At the PET-OMat-S (machine-learned potential) level, the platinum cobalt nickel boride PtCo2NiB4 (Pm, no. 6) (-0.5% biaxial strain in the (100) plane) shows a V/N of 8.6 Å³/atom.
At the SevenNet-0+D3(BJ) (machine-learned potential) level, the cadmium manganese zinc telluride Cd2MnZnTe4 (Cm, no. 8) (+3% uniaxial strain along [100]) shows a V/N of 32.0 Å³/atom.
According to MACE-MPA-0 (machine-learned potential), Cd6Se5Te (R3, no. 146) (-2% uniaxial strain along [0001]) has a V/N of 31.0 Å³/atom.
According to SevenNet-0+D3(BJ) (machine-learned potential), BiIn2SbTe6 (R3m, no. 160) (+1% biaxial strain in the (001) plane) has a V/N of 31.4 Å³/atom.